Simulation summary

- (0001)-oriented β-Si3N4 with surface concentrations of 6.0 × 10¹⁴ NH2/cm² and 6.0 × 10¹⁴ NH/cm², C atom (in a molecule with no bond to the surface; bonded to 3 H and N; one of 4 alike) of intact adsorbed Hf(NEtMe)4, coverage 0.67 per nm²: HSE06 ΔSCF on r²SCAN+rVV10 geometries (remark: its lab check passed, but had no case like this) C 1s binding energy (referenced to the vacuum level of the adsorbate-free surface, calibrated to one measured line) 289.65 eV
- OH-terminated m-HfO2(-111) (terminal OH: 2.3 nm⁻², bridging OH: 2.3 nm⁻²), C atom (in C4H12NSi; bonded to 2 H, N and C; one of 2 alike) of the adsorbed product of the step O-H* + SiH2(NEt2)2 → O-SiH2(NEt2)* + HNEt2, coverage 0.76 per nm²: r²SCAN ΔSCF on r²SCAN+rVV10 geometries (remark: its lab check passed, but had no case like this; the product may have lower forms) C 1s binding energy (referenced to the vacuum level of the adsorbate-free surface, calibrated to one measured line) 290.42 eV
- hydroxyl-covered (0001) face of alpha-Al2O3 bearing 15.3 bridged OH groups per square nanometre, C atom (in a molecule with no bond to the surface; bonded to 3 H and C) of intact adsorbed BuPO3H2, coverage 0.73 per nm²: PBEsol ΔSCF on r²SCAN+rVV10 geometries (remark: its lab check passed, but had no case like this) C 1s binding energy (referenced to the vacuum level of the adsorbate-free surface, calibrated to one measured line) 289.81 eV
- Ru(0001) slab with an ordered (2×2) overlayer of O adatoms in threefold hcp positions (¼ monolayer), C atom (in C13H17HfO; bonded to 3 H and O) of reacted Hf(MeCp)2Me(OMe) (split into C13H17HfO (on O) and CH3 (on Ru)), coverage 0.57 per nm²: RPBE ΔSCF on r²SCAN+rVV10 geometries (remark: its lab check passed, but had no case like this; other products may be lower) C 1s BE (vs. E_F, one-point calibration to experiment) 285.98 eV
- monoclinic ZrO2(-111) hydroxylated to 4.5 bridged OH groups/nm², C atom (in C11H19O2; bonded to H and 2 C) of reacted 2,2,6,6-tetramethyl-3,5-heptanedione (enol) (split into C11H19O2 (on Zr) and H (on O)), coverage 0.56 per nm²: r²SCAN ΔSCF on r²SCAN+rVV10 geometries (remark: its lab check passed, but had no case like this; other products may be lower) C 1s binding energy (referenced to the vacuum level of the adsorbate-free surface, calibrated to one measured line) 288.92 eV
- dimerized Si(100) (2×1) fully covered by NH2/H pairs, one per dimer, with the NH2 groups in line along one side of the row, C atom (bonded to 3 H and C; one of 3 alike) of intact adsorbed GaEt3, coverage 0.85 per nm²: HSE06 ΔSCF on r²SCAN+rVV10 geometries (remark: its lab check passed, but had no case like this) C 1s binding energy (referenced to the vacuum level of the adsorbate-free surface, calibrated to one measured line) 288.49 eV
- La2O3(0001) (hexagonal phase, clean surface), C atom (bonded to 3 H and N; one of 6 alike) of intact adsorbed HfCp(NMe2)3, coverage 0.83 per nm²: PBEsol ΔSCF on r²SCAN+rVV10 geometries (remark: its lab check passed, but had no case like this; a little less sure, as it converged slowly) C 1s binding energy (referenced to the vacuum level of the adsorbate-free surface, calibrated to one measured line) 290.05 eV
- SiO2(101) (α-cristobalite, single SiOH: 4.9 nm⁻²), C atom (in C10H10O3Sc; bonded to H, O and 2 C; one of 2 alike) of the adsorbed product of the step O-Sc(C5H5)2* + O3 → O-Sc(C5H5)(C5H5O3)* (earlier: ScCp3 binds at O-H and loses Cp as CpH), coverage 0.61 per nm²: HSE06 ΔSCF on r²SCAN+rVV10 geometries (remark: its lab check passed, but had no case like this; the product may have lower forms) C 1s binding energy (referenced to the vacuum level of the adsorbate-free surface, calibrated to one measured line) 291.80 eV
- clean diamond C(100)(2×1), symmetric-dimer reconstruction, surface C atom (bonded to H and 3 C; 0.1 Å above the adsorbate-free surface's top heavy atom) beside reacted AlMe2Cl (split into CH2AlCl (on C), CH3 (on C) and H (on C)), coverage 0.99 per nm²: HSE06 ΔSCF on r²SCAN+rVV10 geometries (remark: its lab check passed, but had no case like this; other products may be lower) C 1s binding energy (referenced to the vacuum level of the adsorbate-free surface, calibrated to one measured line) 290.51 eV, C 1s binding energy shift relative to the substrate peak -0.49 eV
- uncovered (110) face of molybdenum, C atom (in C2H6FSi; bonded to 3 H and Si) of reacted SiMe3F (split into C2H6FSi (on Mo) and CH3 (on Mo)), coverage 0.89 per nm²: RPBE ΔSCF on r²SCAN+rVV10 geometries (remark: its lab check passed, but had no case like this; other products may be lower) C 1s BE (vs. E_F, one-point calibration to experiment) 284.34 eV
- bare Si0.5Ge0.5(100), with buckled dimers (p(2×2)), C atom (bonded to H and 2 O) of intact adsorbed HCOOH, coverage 0.82 per nm²: HSE06 ΔSCF on r²SCAN+rVV10 geometries (remark: one random arrangement of the alloy; less sure, as electrons probably drifted into a level that the hole pulls down) C 1s binding energy (referenced to the vacuum level of the adsorbate-free surface, calibrated to one measured line) 293.61 eV
- bare θ-TaN(0001), ending in Ta, C atom (in CH2; bonded to 2 H, and to 3 Ta of the surface) of reacted SiMe3(NMe2) (split into C4H12NSi (on Ta), CH2 (on Ta) and H (on Ta)), coverage 1.12 per nm²: PBEsol ΔSCF on r²SCAN+rVV10 geometries (remark: its lab check passed, but had no case like this; the surface is metastable, as it has a lower form; other products may be lower) C 1s BE (vs. E_F, one-point calibration to experiment) 283.50 eV
- bare W(110), C atom (bonded to H, 2 C and Ru; one of 5 alike) of intact adsorbed RuCpEt(CO)2, coverage 0.88 per nm²: RPBE ΔSCF on r²SCAN+rVV10 geometries (remark: its lab check passed, but had no case like this; a charge-transfer final state, so the main line may lie higher) C 1s BE (vs. E_F, one-point calibration to experiment) 284.90 eV
- (111)-oriented TiN with one NH on every N site of the next growth layer, C atom (in C4H10AlO; bonded to H, O and 2 C) of the adsorbed product of the step N-H* + AlMe2(OiPr) → N-AlMe(OiPr)* + CH4, coverage 1.08 per nm²: r²SCAN ΔSCF on r²SCAN+rVV10 geometries (remark: its lab check passed, but had no case like this; an idealized termination; the product may have lower forms; the hole is probably overscreened in this small cell) C 1s BE (vs. E_F, one-point calibration to experiment) 287.48 eV
- pristine (101) facet of anatase TiO2, C atom (bonded to O and W; one of 6 alike) of intact adsorbed W(CO)6, coverage 0.86 per nm²: r²SCAN ΔSCF on r²SCAN+rVV10 geometries (remark: its lab check passed, but had no case like this) C 1s binding energy (referenced to the vacuum level of the adsorbate-free surface, calibrated to one measured line) 293.22 eV
- uncovered (111) face of platinum, C atom (in C2H5; bonded to 3 H and C; one of 2 alike) of the adsorbed product of the step ZnEt* → Zn* + Et* (earlier: ZnEt2 dissociates at its bond to Et), coverage 0.94 per nm²: r²SCAN ΔSCF on r²SCAN+rVV10 geometries (remark: its lab check passed, but had no case like this; the program warned about the relaxation's electronic state; the product may have lower forms) C 1s BE (vs. E_F, one-point calibration to experiment) 283.67 eV
- GaN(10-10) fully covered with Ga-NH2 and N-H groups (one NH2 per top Ga, one H per top N), C atom (in C5H7O2, which has no bond to the surface; bonded to 3 H and C; one of 2 alike) of reacted acetylacetone (enol) (split into C5H7O2 (with no bond to the surface) and H (on N)), coverage 1.01 per nm²: HSE06 ΔSCF on r²SCAN+rVV10 geometries (remark: its lab check passed, but had no case like this; other products may be lower) C 1s binding energy (referenced to the vacuum level of the adsorbate-free surface, calibrated to one measured line) 289.41 eV
- uncovered (111) face of copper, C atom (bonded to 3 H and C; one of 3 alike) of intact adsorbed tBuNHNH2, coverage 1.14 per nm²: r²SCAN ΔSCF on r²SCAN+rVV10 geometries (remark: its lab check passed, but had no case like this; the hole is probably overscreened in this small cell) C 1s BE (vs. E_F, one-point calibration to experiment) 285.44 eV
- bare (100) face of MgO, C atom (bonded to O and Mo; one of 5 alike) of intact adsorbed Mo(CO)6, coverage 0.71 per nm²: r²SCAN ΔSCF on r²SCAN+rVV10 geometries (remark: its lab check passed, but had no case like this; a bond of the surface opens; less sure, as electrons probably drifted into a level that the hole pulls down) C 1s binding energy (referenced to the vacuum level of the adsorbate-free surface, calibrated to one measured line) 291.11 eV
- uncovered (0001) face of cobalt, C atom (in C2H5; bonded to 2 H and C, and to 3 Co of the surface; one of 2 alike) of the adsorbed product of the step ZnEt* → Zn* + Et* (earlier: ZnEt2 dissociates at its bond to Et), coverage 1.19 per nm²: RPBE ΔSCF on r²SCAN+rVV10 geometries (remark: its lab check passed, but had no case like this; the product may have lower forms) C 1s BE (vs. E_F, one-point calibration to experiment) 284.14 eV
- dimerized Ge(100) (2×1) fully covered by OH/H pairs, one per dimer, with the OH groups in line along one side of the row, C atom (in C9H17N2Zr; bonded to H, 2 C and Zr; one of 5 alike) of the adsorbed product of the step O-H* + ZrCp(NMe2)3 → O-Zr(C5H5)(NMe2)2* + HNMe2, coverage 0.78 per nm²: HSE06 ΔSCF on r²SCAN+rVV10 geometries (remark: its lab check passed, but had no case like this; the product may have lower forms) C 1s binding energy (referenced to the vacuum level of the adsorbate-free surface, calibrated to one measured line) 289.48 eV